| Crystal | Symmetry | System | Method | Result | experiment |
|---|---|---|---|---|---|
| Sr3Ga2O6 | I4/mmm | - | MACE-MPA-0 (machine-learned potential) | lowest optical phonon at the zone centre (negative if imaginary) 80.24 cm⁻¹ | - |
| Ti2YLaO6 | P4/mmm, #123 | - | MACE-MPA-0 (machine-learned potential) | lowest optical phonon at the zone centre (negative if imaginary) -125.9 cm⁻¹ | - |
| C2H8IN | C2/m, #12 | - | HSE06+D3(BJ) | lowest optical phonon at the zone centre (negative if imaginary) 40.93 cm⁻¹ | - |
| Sn2Ge3Te5 | Immm | - | PET-OMAD-S (machine-learned potential) | lowest optical phonon at the zone centre (negative if imaginary) -71.46 cm⁻¹ | - |
| ZrSc8N6 | R-3, #148 | - | PBEsol | lowest optical phonon at the zone centre (negative if imaginary) 157.7 cm⁻¹ | - |
| AlCoMg2 | P6_3/mmc, #194 | - | HSE06 | lowest optical phonon at the zone centre (negative if imaginary) 101.9 cm⁻¹ | - |
| Ti2Al3 | I4/mmm | - | PET-OMat-S (machine-learned potential) | lowest optical phonon at the zone centre (negative if imaginary) 146.5 cm⁻¹ | - |
| Ni8Co2Rh | C2/m, #12 | - | PET-OMat-S (machine-learned potential) | lowest optical phonon at the zone centre (negative if imaginary) 142.2 cm⁻¹ | - |
| ZrTiO4 | P-421m | +2% uniaxial strain along [001], other dimensions held | PBEsol | lowest optical phonon at the zone centre (negative if imaginary) -51.87 cm⁻¹; mean electronic relative permittivity 6.446; long-wavelength refractive index (mean over directions) 2.539; birefringence (extraordinary less ordinary index) 0.148 | ZrTiO4 (Pbcn): refractive index = 2.2 (film, at 500 nm) |
| SnGa2MgN4 | Pmm2, #25 | - | PBEsol | lowest optical phonon at the zone centre (negative if imaginary) -221.8 cm⁻¹ | - |
| Sc3TiSn2N2 | P3m1 | - | PBEsol | lowest optical phonon at the zone centre (negative if imaginary) 65.10 cm⁻¹ | - |
| Ge3S4Te2 | C2/m, #12 | - | rVV10 | lowest optical phonon at the zone centre (negative if imaginary) 24.58 cm⁻¹ | - |